DFT results

[LAK on r²SCAN geometries] low-density amorphous InGaZnO₄ (5.53 g/cm³), O atom (bonded to 2 In and 2 Zn; 3.33 Å from the defect) at an O vacancy (charge 0; the missing O was bonded to 3 In and 1 Ga; nearest metals In at 1.7 Å, Ga at 1.8 Å, In at 2.4 Å, In at 2.6 Å and Zn at 3.3 Å) (remark: such values missed their lab check; a learned potential made the glass): ¹⁷O quadrupole coupling C_Q (eQV_zz/h) = -2.60 MHz